{"formula": "substitutionally Bi-doped Σ5 (210)[001] symmetric tilt GB in fcc Cu", "case": "one Bi atom per 0.14 nm² of boundary, pulled along its normal at 0 K with the lateral lattice held, 30-site bicrystal 3.6 Å across at its narrowest with boundaries 12 Å apart", "xc": "r2SCAN", "remark": "not checked against measurements; usually a few % past an instability", "peak normal stress σ_max in an ab initio tensile test [GPa]": 10.6}
{"formula": "titanium(III) nitride", "sg": "No. 225", "case": "under a constant hydrostatic pressure of 4 GPa, in tension along [100], other stresses relaxed, stress and strain counted from the hydrostatic state", "xc": "r2SCAN", "remark": "not checked against measurements; in r2SCAN an instability sets in before the peak", "theoretical tensile strength, taken at the first true-stress peak [GPa]": 37.3, "nominal tensile strain at the stress maximum [%]": 15}
{"formula": "elemental silicon", "sg": "No. 227", "case": "ordered substitutional alloy with O occupying 1/16 of the Si sites, neutral Si15O cell of symmetry Imm2, in tension along [111], other stresses relaxed", "xc": "RPBE", "remark": "not checked against measurements; the cell distorts with no load, and only one orientation of that was followed; earlier instabilities weren't tested", "theoretical tensile strength, taken at the first true-stress peak [GPa]": 14.7, "nominal tensile strain at the stress maximum [%]": 17.5, "relative change in ideal tensile strength (ITS) compared with the undoped material [%]": -19.8}
{"formula": "tungsten silicide", "sg": "No. 139", "case": "C11b structure, in tension along [001], other stresses relaxed", "xc": "PBEsol", "remark": "the same calculation in r2SCAN missed its lab check; in r2SCAN an instability sets in before the peak", "theoretical tensile strength, taken at the first true-stress peak [GPa]": 37.0}
{"formula": "lithium metatantalate", "sg": "No. 161", "case": "LiNbO3-type structure, in tension along [10-11], other stresses relaxed", "xc": "r2SCAN", "remark": "this method missed its lab check; the functionals may not fail in the same way; in r2SCAN an instability sets in before the peak", "theoretical tensile strength, taken at the first true-stress peak [GPa]": 15.8, "ideal strength to Young's modulus ratio": 0.066}
{"formula": "perfect crystal of bcc Mo", "case": "pulled normal to (321) at 0 K with the lateral lattice held and no shear, in its smallest cell, which allows no slip", "xc": "PBEsol", "remark": "not checked against measurements", "peak normal stress σ_max in an ab initio tensile test [GPa]": 45.6}
{"formula": "WC", "sg": "P-6m2", "case": "WC-type structure, in tension along [10-10], other stresses relaxed", "xc": "r2SCAN", "remark": "this method missed its lab check", "theoretical tensile strength, taken at the first true-stress peak [GPa]": 78.3, "ideal strength to Young's modulus ratio": 0.122}
{"formula": "Zr substituting for Ni at the Σ9 (221)[1-10] symmetric tilt grain boundary in CsCl-type NiAl", "case": "one Zr atom per 0.25 nm² of boundary, pulled along its normal at 0 K with the lateral lattice held, 56-site bicrystal 4.0 Å across at its narrowest with boundaries 14 Å apart", "xc": "r2SCAN", "remark": "not checked against measurements; a lower structure of the boundary may exist; usually a few % past an instability", "peak normal stress σ_max in an ab initio tensile test [GPa]": 15.9}
{"formula": "indium monophosphide", "sg": "No. 216", "case": "ordered substitutional alloy with Ga occupying 1/4 of the In sites, neutral In3GaP4 cell of symmetry P-43m, in tension along [111], other stresses relaxed", "xc": "HSE06 on r2SCAN geometries", "remark": "not checked against measurements; a rough estimate, from a coarse k-mesh; earlier instabilities weren't tested", "theoretical tensile strength (estimated at the strain of the r2SCAN stress peak) [GPa]": 12.4}
{"formula": "iridium", "sg": "No. 225", "case": "in tension along [210], other stresses relaxed", "xc": "r2SCAN", "remark": "this method missed its lab check; in r2SCAN an instability sets in before the peak", "theoretical tensile strength, taken at the first true-stress peak [GPa]": 32.9, "ideal strength to Young's modulus ratio": 0.058}
{"formula": "carbon", "sg": "No. 227", "case": "under a constant hydrostatic tension of 2 GPa, in tension along [111], other stresses relaxed, stress and strain counted from the hydrostatic state", "xc": "RPBE", "remark": "not checked against measurements", "theoretical tensile strength, taken at the first true-stress peak [GPa]": 77.0, "nominal tensile strain at the stress maximum [%]": 12.5}
{"formula": "hafnium(III) nitride", "sg": "No. 225", "case": "in tension along [100], other stresses relaxed", "xc": "r2SCAN", "remark": "this method missed its lab check; in r2SCAN an instability sets in before the peak", "theoretical tensile strength, taken at the first true-stress peak [GPa]": 31.1, "ideal strength to Young's modulus ratio": 0.051}